Within evGW0@PBEsol, HfS₂ (#166) is found to have a calculated min. direct gap of 3.285 eV.
ordered ZnSiP₀.₅As₁.₅ (#5) was studied in DD-RSH-CAM, where its calculated min. direct gap equals 1.815 eV.
antiperovskite Mg₃NBi (at 20 GPa) was studied in r2SCAN50, where its calculated min. direct gap equals 3.917 eV.
Within PBEsol+D3, Al₃P₂Sb (#119) (biaxially strained by +1% in the (001) plane) is found to have a calculated min. direct gap of 1.107 eV.